DFT results

DFT (PBE) predicts that a sheet of BSb has an electron affinity (EA) of 4.05 eV. HSE06@PBE gives a two-dimensional crystal of BiSbSeTe2 [R3m, no. 160] (1 layer thick) (remark: doubtful) an electron affinity (EA) of 4.22 eV. LAK gives a two-dimensional crystal of HSi3 [P-3m1, no. 164] (1 layer thick) an electron affinity (EA) of 3.43 eV. DFT-LDA gives the (010) surface plane of N3Sc2Y [Immm, no. 71] (9.3 Å thick layer) an electron affinity (EA) of 3.32 eV. DFT-LDA gives the (100) surface of LiMnPO4 [I-4] (7.2 Å film) an electron affinity (EA) of 4.51 eV. DFT (PBE) gives the (0001) surface of 4H-Ge [P63/mmc] (6.7 Å film, hydrogen-capped) an electron affinity (EA) of 4.05 eV. HSE06+D3(BJ) gives the (11-20) surface of RbKH2 [R-3m] (4.1 Å film) an electron affinity (EA) of 0.83 eV. revPBE+D3(BJ) gives the (111) surface plane of cubic lithium sulphide (13.2 Å thick layer) an electron affinity (EA) of 0.84 eV.